Simulation summary

When (Ca, Nb)-codoped w-GaN with Ca on 8.33% and Nb on 4.17% of cation sites (0 GPa, Ga$_{42}$Ca$_{4}$Nb$_{2}$N$_{48}$ quasirandom supercell, single configuration) is calculated with hybrid DFT (HSE06) (remark: not checked against measurements), the piezoelectrically stiffened longitudinal sound velocity along the c axis is 7.50 km s⁻¹.